Simulation summary

Task: estimate the optB88-vdW//r2SCAN+rVV10 result for the reaction BuSH → SBu* + H* (by S-H scission, with the H going to the surface's O; BuSH = butanethiol) on Ru(0001), with a quarter layer of O in hcp hollows (2×2) (1.01 nm² cell) (remark: r2SCAN+rVV10 missed its lab check on barriers).
Answer: energy barrier with respect to the adsorbed state 0.54 eV and apparent barrier (transition state vs. separated reactants) -1.21 eV

Q: What does ωB97M-V//ωB97X-D3(BJ) give for the gas-phase dissociation W(tBu)Cl5⁻ → W(tBu)Cl4 + Cl⁻ (remark: not checked against measurements; far from the other functionals)?
A: The 0 K dissociation energy is 2.06 eV.

Task: estimate the LAK ΔSCF on r2SCAN geometries result for the nearest metal to an H on metal at an O vacancy holding two H (charge 0) in InGaZnO4 in a low-density amorphous state at 5.53 g/cm³ (remark: not checked against measurements; a learned potential made the glass; some sites aren't minima in HSE06).
Answer: ΔE_B(In 3d) relative to the In average in the defect-free film (mean of 6 sites where the atom is In) 0.06 eV, In 3d XPS binding-energy shift from the element's average in the defect-free film (lowest of 6 sites occupied by In) -0.18 eV, highest indium 3d binding-energy shift among the 6 sites occupied by indium, with that element's mean in the defect-free film taken as zero 0.18 eV and In 3d ΔBE spread (1σ over the 6 selected sites that are In) 0.13 eV

Task: estimate the r²SCAN result for an O atom (bonded to 3 In; 3.14 Å from the defect) at an O vacancy (charge 0; the missing O was bonded to 2 In and 2 Ga; nearest metals Ga at 1.8 Å, In at 1.9 Å, Ga at 2.2 Å, In at 2.7 Å and Ga at 3.3 Å) in amorphous InGaO_x (In/Ga = 3/1) (remark: not checked against measurements; a learned potential made the glass; it may ionize in a larger cell; with the core hole its sign may differ).
Answer: initial-state O 1s core-level binding energy shift relative to the O average in the defect-free film -0.15 eV and initial-state chemical shift of the O 1s XPS binding energy from the same atom's defect-free value -0.07 eV

Q: What does r2SCAN+rVV10 give for a substrate-free TiO2 film (tetragonal rutile, P42/mnm) with (110) orientation and 6 layers of cations (bare surfaces) (remark: this method missed its lab check)?
A: The cation interlayer relaxation Δd_1,2 vs. bulk (counted from the surface inward, top and bottom averaged) is 0.3 %, the cation interlayer relaxation Δd_2,3 vs. bulk (counted from the surface inward, top and bottom averaged) is 2.5 % and the cation interlayer relaxation Δd_3,4 vs. bulk (counted from the surface inward, top and bottom averaged) is -0.3 %.

Task: estimate the r²SCAN result for a substitutional Ga impurity at the Sn site adjacent to a substitutional Nb impurity at the Sn site in rutile tin dioxide (q = 0) (remark: such values missed their lab check).
Answer: initial-state contribution to the O 1s XPS binding-energy shift from the pristine crystal, averaged over 2 atoms 1.3 Å from the defect centre 0.25 eV, initial-state contribution to the O 1s XPS binding-energy shift from the pristine crystal, averaged over 2 atoms 2.5 Å from the defect centre -0.17 eV, initial-state contribution to the O 1s XPS binding-energy shift from the pristine crystal, averaged over 2 atoms 2.6 Å from the defect centre 0.24 eV, initial-state contribution to the O 1s XPS binding-energy shift from the pristine crystal, averaged over 2 atoms 3.3 Å from the defect centre -0.34 eV, initial-state contribution to the O 1s XPS binding-energy shift from the pristine crystal, averaged over 2 atoms 3.5 Å from the defect centre 0.03 eV and initial-state contribution to the O 1s XPS binding-energy shift from the pristine crystal, averaged over 2 atoms 3.9 Å from the defect centre -0.02 eV

Task: estimate the HSE06 result for a Cr interstitial defect in diamond cubic silicon [No. 227] (spin-polarized, total moment 5 μB at charge state +1 and 4 μB at charge state 0) (remark: one charge would lose its carrier to a band; depends on the cell's size).
Answer: (+1/0) thermodynamic transition level above the valence band edge 1.14 eV and (+1/0) thermodynamic transition level below the conduction band edge 0.00 eV
Experiment gives Si (Fd-3m) a defect level above the valence band of 0.95 eV (for Cr, donor (0/+), interstitial) and a defect level below the conduction band of 0.23 eV (for Cr, donor, interstitial Cr, DLTS).

Task: estimate the HSE06+D3(BJ)//r2SCAN+rVV10 result for Mo_6/m-HfO2(-111) (clean surface) (unreacted with the surface) (remark: the same calculation in r2SCAN+rVV10 missed its lab check).
Answer: energy of the heaped or upright form less the flat-lying form -0.91 eV

Q: What does rev-vdW-DF2 give for S in place of one W atom 1.2 Å below the Si-terminated tetragonal WSi2(112) surface (S relaxes off the site) (remark: metastable, as the impurity lies over 1 eV lower away from the site)?
A: The vertical position of S above the clean surface's outermost atoms is -0.67 Å, the S off-centering distance is 1.20 Å, the closest sulfur–silicon contact distance is 2.30 Å, the Bader effective charge of S is -1.18 e and the largest shift in a host atom's position is 0.96 Å.

Q: What does r2SCAN+rVV10 give for the reaction Si-O + HF → Si-F + H-O of one molecule with one Si-O bond in organosilicate glass (SiCOH) with CH3/Si = 1 (Si22C22O33H66 model) (in the final state after cleaving one typical 1.62 Å bond of a 150° Si–O–Si bridge, attacked Si center with 3 O and 1 C ligands, leaving O linked to 2 Si) (remark: the glass is a bond-switching model)?
A: The net charge on the attacked Si by Bader partitioning is 3.16 e, the partial charge (Bader) on the leaving O is -1.49 e, the Bader charge of the fluorine from the molecule is -0.86 e and the transferred-H Bader charge is 0.67 e.

Q: What does ωB97X-D3(BJ) give for gaseous MoO2H (name: hydridodioxomolybdenum)?
A: The center–ligand internuclear distance R(Mo–O) is 1.670 Å, the distance between the molybdenum and hydrogen atoms is 1.719 Å, the angle between the Mo–H and Mo–O bonds is 108 deg and the ∠O–Mo–O is 112 deg.

Q: What does LAK on r2SCAN geometries give for an In atom (with a share of the trapped electrons; neighbours O at 2.17, 2.22, 2.26 and 2.49 Å; nearest metal Zn at 3.07 Å; 3.99 Å from the defect) at interstitial H (charge -1; as a hydroxyl; nearest metals Zn at 2.2 Å, In at 2.4 Å, Zn at 2.5 Å, In at 2.6 Å and Zn at 2.6 Å) in amorphous InZnO_x (In/Zn = 1/3) (remark: such values missed their lab check, which had only other elements; a learned potential made the glass; it may ionize in a larger cell; metals trap two of the electrons, and in HSE06 such forms are almost never as stable as charge +1; includes a lasting rearrangement of the glass; the sign means little, as η is near 1)?
A: The ¹¹⁵In C_Q is -148 MHz and the asymmetry parameter η of the electric field gradient tensor is 0.92.

Q: What does r²SCAN give for the Mo–vacancy pair in face-centered cubic rhodium metal (lowest-energy state along the hop path) (remark: the same calculation in PBEsol missed its lab check)?
A: The algebraically smallest eigenvalue of P_ij, the elastic dipole tensor (positive if the crystal expands) is -6.0 eV, the middle principal value of the elastic dipole tensor P_ij (positive = expands the crystal) is -6.0 eV and the largest principal value of the elastic dipole tensor (positive for lattice expansion) is -5.8 eV.

Task: estimate the r2SCAN+rVV10 result for wurtzite GaN with Sr on 8.33% of the cation sites and Ti on 8.33% of the cation sites (stress-free, one quasi-random Ga40Sr4Ti4N48 cell).
Answer: ECN(N) 3.7 and d_mean(N), bond length 1.955 Å

Q: What does rev-vdW-DF2//r2SCAN+rVV10 give for Mo(C6H6)2 adsorbed on a-Al2O3 with a surface OH coverage of 7.2 per nm² (1.11 nm² of surface per supercell) (remark: not checked against measurements; a structure isn't fully relaxed; one patch of a glass that a learned potential made; the slab has a lower form)?
A: The molecular ΔE_ads (negative for binding) is -0.80 eV.

Q: What does GGA-PBEsol give for germanium (Ge) [No. 227] (under [110] uniaxial tensile stress)?
A: The true stress σ at a tensile strain of 1% is 1.17 GPa, the true stress σ at a tensile strain of 2.5% is 2.80 GPa, the true stress σ at a tensile strain of 5% is 5.20 GPa, the true stress σ at a tensile strain of 7.5% is 7.14 GPa, the true stress σ at a tensile strain of 10% is 8.62 GPa and the true stress σ at a tensile strain of 12.5% is 9.74 GPa.

Task: estimate the r2SCAN-D4/SMD//B3LYP-D4 result for the aqueous cleavage of the Ge-Si bond of Ge(SiH3)(OH)2-SiH3 (a cluster model of SiGe) by water (3 further explicit waters, in pure water, associative path) (remark: this method missed its lab check; in ωB97M-V/SMD it lies below a neighboring minimum, so is no barrier from that side).
Answer: Gibbs activation energy ΔG‡ of TS1 measured from the separate reactants (2 H transfers with formation of the Ge-O bond, 25 °C) 77.3 kJ/mol and Gibbs free energy of TS3 (2 H transfers) relative to the separated reactants at 25 °C 126.2 kJ/mol

Task: estimate the LAK on r2SCAN geometries result for an In atom (bonded to 6 O at 2.09 to 2.34 Å) in non-crystalline In–Ga–Zn oxide with [In]:[Ga]:[Zn] = 1:1:2 (defect-free, melt-quenched sample 1) (remark: such values missed their lab check, which had only other elements; a learned potential made the glass).
Answer: ¹¹⁵In C_Q -144 MHz

Q: What does ωB97M-V//PBE0-D3(BJ) give for the gas-phase reaction HF → F + H (remark: not checked against measurements)?
A: The ΔH_298K of reaction is 562.2 kJ/mol.

Q: What does r²SCAN give for Cl at the Σ5 (310)[001] symmetric tilt grain boundary in bcc Mo (one solute atom per 0.78 nm²) (remark: not checked against measurements)?
A: The surface segregation energy from a substitutional site in bulk Mo, solute at its most stable site on either fracture surface (negative if bound) is -6.57 eV.

Q: What does r2SCAN ΔSCF on r2SCAN+rVV10 geometries give for an I atom (in I3Ti; bonded to Ti, and to Al and 2 Ru of the surface) of reacted TiI4 (split into I3Ti (on Al and Ru) and I (on Al and Ru)) on bare RuAl(110) (coverage 1.00 per nm²) (remark: not checked against measurements; other products may be lower)?
A: The core-level I 3d5/2 binding-energy shift (relative to I bonded to Ti in gaseous titanium tetraiodide, after adding the adsorbate-free surface's work function) is -1.56 eV, the initial-state part of the I 3d5/2 shift (relative to I bonded to Ti in gaseous titanium tetraiodide, after adding the adsorbate-free surface's work function) is 0.74 eV and the final-state (screening) part of the I 3d5/2 shift (relative to I bonded to Ti in gaseous titanium tetraiodide, after adding the adsorbate-free surface's work function) is -2.30 eV.

Task: estimate the ωB97M-V//ωB97X-D3(BJ) result for the post-reaction complex of the ligand exchange BCl3 + AlH3 → BHCl2 + AlH2Cl in the gas phase (multiplicity = 1) (remark: not checked against measurements).
Answer: relative enthalpy ΔH at 298 K (isolated reactants taken as zero) -192.3 kJ/mol

Task: estimate the r2SCAN-D4//ωB97X-D3(BJ) result for the gas-phase dissociative electron attachment e⁻ + MoO2(NMe2) → MoO(NMe2) + O⁻ (remark: not checked against measurements).
Answer: thermochemical reaction threshold ΔE(0 K) 5.34 eV

Q: What does r2SCAN+rVV10 on rev-vdW-DF2 geometries give for an ordered monolayer of the phosphonic acid C6H7O3P (R-PO(OH)2 → RPO3H* + ½ H2, R = phenyl) on bare Cu(100) (remark: not checked against measurements; a small difference, which magnifies errors; at one density or more, a proton has passed between the heads, so the equation gives their average form)?
A: The incremental reaction energy per added molecule (4.51 → 5.26 nm⁻², negative if exothermic) is -0.7 eV.